First-principles data

cubic SnPtSi (F4̄3m, no. 216) | r²SCAN | D_calc: 9.69 g/cm³ | energy above the convex hull of competing phases: 171 meV atom⁻¹ | atomisation energy per atom: 4.82 eV atom⁻¹ | DOS at E_F: 0.30 per eV per atom
orthorhombic AuPdO₂ (Pmmm, no. 47) | r²SCAN | D_calc: 10.11 g/cm³ | energy above the convex hull of competing phases: 112 meV atom⁻¹ | atomisation energy per atom: 3.57 eV atom⁻¹ | DOS at E_F: 0.22 per eV per atom
LaY3Se4 (P63/mmc), (10-13) surface | r²SCAN+rVV10 | E_surf: 1.0 J m⁻²
monoclinic AlZn₁₆Cd₁₅PTe₃₁ (Cm, no. 8), (0 1 0) surface | r²SCAN | E_surf: 0.3 J m⁻²
Sc3Hf2TiC4 (P-3m1) | r²SCAN | modulus of rigidity: 96 GPa | elastic modulus: 232 GPa
orthorhombic Ga₂Pd₃La₂ (Cmcm, no. 63) | r²SCAN | volume per atom: 21 Å³/atom
LiCrF6 (Pna21), (001) surface | r²SCAN+U+rVV10 (remark: perhaps lowered by a distortion) | E_surf: 0.2 J m⁻²
cubic Ni₁₆Mg₆P₇ (Fm3̄m, no. 225) | RPBE (remark: +0.88 eV on another face) | RPBE adsorption energy of O relative to that of CO: 0.63 eV
Ag2InGaTe2Se2 (C2) | HSE06 | theoretical minimum direct band gap: 1.15 eV
trigonal Ta₂CSeS (P321, no. 150) | r²SCAN+rVV10 | enthalpy of formation: -1.0 eV atom⁻¹
cubic Cs₆SiTeF₈ (Fm3̄m, no. 225) | r²SCAN+rVV10 | enthalpy of formation: -2.9 eV atom⁻¹
cubic CuBaSi (P2₁3, no. 198), (2 1 0) surface | PBEsol | E_surf: 0.8 J m⁻²